Calculations on the (110) surface of In2Ru2O7 in Fd-3m with DFT (r2SCAN) yield a surface energy of 1.49 J/m².
Calculations on the (013) Ni3Rh2 surface in Immm, No. 71 with DFT (r2SCAN) yield a surface energy of 2.25 J/m².
Calculations on the (10-12) LaZn3N3 surface in P6_3/mmc, No. 194 with DFT (r2SCAN) yield a surface energy of 1.05 J/m².
Calculations on the (100) Mg23SnN16 surface in P1, No. 1 with DFT (r2SCAN) yield a surface energy of 1.27 J/m².
With DFT (r2SCAN), we obtain for the (120) Ta4Rh9Pt7 surface in Pm, No. 6 a surface energy of 2.46 J/m².
With DFT (r2SCAN), we obtain for the (112) surface of PdAl3 in Cmcm a surface energy of 1.05 J/m².
With DFT (r2SCAN), we obtain for the (311) Na2ZnF4 surface in Fd-3m, No. 227 a surface energy of 0.64 J/m².
Calculations on the (01-15) YZrRe3Os surface in R3m, No. 160 with DFT (r2SCAN) yield a surface energy of 2.63 J/m².